First-principles data

cubic NbMnRuIr (F-43m), biaxially strained by +0.5% in the (111) plane | DFT (PBEsol) | density of electronic states g(E) within roughly 0.2 eV on either side of the Fermi level 0.395 states/eV per atom | average vF 4.135 10⁵ m/s | DOS spin polarization near EF 29.84 % | largest local spin magnetic moment μ_spin 3.699 μB | energy difference ΔE with respect to the unstrained lattice 1.033 meV atom⁻¹ | average in-plane stress (σxx + σyy)/2 (tensile > 0) 2.275 GPa
α-FeSi2, +2% [001] uniaxial strain, lateral dimensions fixed | DFT (PBEsol) | density of electronic states g(E) within roughly 0.2 eV on either side of the Fermi level 0.415 states/eV per atom | average vF 2.525 10⁵ m/s | energy difference ΔE with respect to the unstrained lattice 6.871 meV atom⁻¹ | uniaxial stress (tension positive) 8.907 GPa
monoclinic Zr2CoNi (P21/m), biaxially strained by -1% in the (001) plane | SCAN+rVV10 | density of electronic states g(E) within roughly 0.2 eV on either side of the Fermi level 0.818 states/eV per atom
tetragonal Ta3Cu2 (I4/mmm) | hybrid DFT (HSE06) | density of electronic states g(E) within roughly 0.2 eV on either side of the Fermi level 0.440 states/eV per atom
orthorhombic LaYMn2Rh2P4 (C222) | DFT (r2SCAN) | density of electronic states g(E) within roughly 0.2 eV on either side of the Fermi level 0.418 states/eV per atom
cubic Zr3AlC (Pm-3m) | OFR2 | density of electronic states g(E) within roughly 0.2 eV on either side of the Fermi level 0.450 states/eV per atom
cubic ZnCo2Ga (Fm-3m) | r²SCAN+SOC | density of electronic states g(E) within roughly 0.2 eV on either side of the Fermi level 0.441 states/eV per atom
orthorhombic NbMo2 (Cmcm) | r²SCAN+rVV10 | density of electronic states g(E) within roughly 0.2 eV on either side of the Fermi level 0.479 states/eV per atom
trigonal BaLaCd2Sn2 (P-3m1), lattice parameters set to BaLaAu2Sn2 values | DFT (PBEsol) | density of electronic states g(E) within roughly 0.2 eV on either side of the Fermi level 0.512 states/eV per atom | Drude plasma energy ħω_p averaged over directions 2.990 eV | ħω_p,ab 3.548 eV | free-carrier plasma energy in the c direction 1.279 eV | orientation-averaged ρλ product 25.51 10⁻¹⁶ Ω m² | ρ0λ within the basal plane 18.59 10⁻¹⁶ Ω m²
cubic SrYIr4 (F-43m) | HISS | density of electronic states g(E) within roughly 0.2 eV on either side of the Fermi level 0.647 states/eV per atom
cubic Ca3ZnO (Pm-3m) | DFT (PBEsol) | density of electronic states g(E) within roughly 0.2 eV on either side of the Fermi level 0.667 states/eV per atom | VRH shear modulus G 34.52 GPa | Hill Young's modulus EH 84.53 GPa | elastic stiffness coefficient c11 85.38 GPa | elastic stiffness coefficient c12 34.00 GPa | elastic stiffness coefficient c44 42.07 GPa
Mg2Ti4CN (P-3m1) | SCAN | density of electronic states g(E) within roughly 0.2 eV on either side of the Fermi level 0.616 states/eV per atom
RuIr2 (P-3m1) | DFT-LDA | density of electronic states g(E) within roughly 0.2 eV on either side of the Fermi level 0.882 states/eV per atom | average vF 6.600 10⁵ m/s | Drude plasma energy ħω_p averaged over directions 9.769 eV | ħω_p,ab 10.19 eV | free-carrier plasma energy in the c direction 8.864 eV | orientation-averaged ρλ product 4.023 10⁻¹⁶ Ω m²
Cr3Si-type Mo3Sn, biaxially strained by +0.8% in the (110) plane | HISS | density of electronic states g(E) within roughly 0.2 eV on either side of the Fermi level 0.467 states/eV per atom | energy difference ΔE with respect to the unstrained lattice 2.873 meV atom⁻¹ | average in-plane stress (σxx + σyy)/2 (tensile > 0) 3.533 GPa
cubic AlLa (Pm-3m) | DFT (PBEsol) | density of electronic states g(E) within roughly 0.2 eV on either side of the Fermi level 0.442 states/eV per atom | average vF 4.105 10⁵ m/s | VRH shear modulus G 32.54 GPa | Hill Young's modulus EH 81.51 GPa | elastic stiffness coefficient c11 75.15 GPa | elastic stiffness coefficient c12 44.73 GPa
V4GaGe (P4/mmm) | v2-sregTM | density of electronic states g(E) within roughly 0.2 eV on either side of the Fermi level 0.759 states/eV per atom
cubic FeNi2Ge (Fm-3m) | hybrid DFT (HSE06) | density of electronic states g(E) within roughly 0.2 eV on either side of the Fermi level 0.336 states/eV per atom | DOS spin polarization near EF -16.21 % | largest local spin magnetic moment μ_spin 3.385 μB
hexagonal Ta2Ti3C2N3 (P-6m2) | DFT (PBEsol) | density of electronic states g(E) within roughly 0.2 eV on either side of the Fermi level 0.757 states/eV per atom | DOS spin polarization near EF -1.18 % | VRH shear modulus G 129.4 GPa | Hill Young's modulus EH 336.8 GPa | elastic stiffness coefficient c11 525.4 GPa | elastic stiffness coefficient c12 172.1 GPa
L12 TiIr3 (Pm-3m), (001) biaxial strain, ε∥ = +2%, ε⊥ = 0 | DFT-LDA | density of electronic states g(E) within roughly 0.2 eV on either side of the Fermi level 0.691 states/eV per atom | average vF 4.838 10⁵ m/s | energy difference ΔE with respect to the unstrained lattice 24.88 meV atom⁻¹ | average in-plane stress (σxx + σyy)/2 (tensile > 0) 13.71 GPa
tetragonal ZrV3P2 (I4mm) | MS-B86bl | density of electronic states g(E) within roughly 0.2 eV on either side of the Fermi level 0.739 states/eV per atom
Mn6N (P-31m), +1.6% biaxial strain in the (0001) plane, other dimensions held | DFT (r2SCAN) | density of electronic states g(E) within roughly 0.2 eV on either side of the Fermi level 1.065 states/eV per atom | energy difference ΔE with respect to the unstrained lattice 10.87 meV atom⁻¹ | average in-plane stress (σxx + σyy)/2 (tensile > 0) 10.49 GPa
rhombohedral Nb2V3Fe (R-3m), biaxially strained by -1.5% in the (0001) plane | hybrid DFT (HSE06) (remark: doubtful: the k-mesh, or the interpolation on it, may be too coarse) | density of electronic states g(E) within roughly 0.2 eV on either side of the Fermi level 0.503 states/eV per atom
LaRh2NiB (P4/mmm) | DFT (PBEsol) | density of electronic states g(E) within roughly 0.2 eV on either side of the Fermi level 0.171 states/eV per atom | VRH shear modulus G 60.22 GPa | Hill Young's modulus EH 162.1 GPa | elastic stiffness coefficient c11 302.7 GPa | elastic stiffness coefficient c12 125.3 GPa | elastic stiffness coefficient c13 109.6 GPa
AlB2-type ZrB2, biaxially strained by -1% in the (10-10) plane | DFT (PBEsol) | density of electronic states g(E) within roughly 0.2 eV on either side of the Fermi level 0.102 states/eV per atom | energy difference ΔE with respect to the unstrained lattice 4.019 meV atom⁻¹ | average in-plane stress (σxx + σyy)/2 (tensile > 0) -6.504 GPa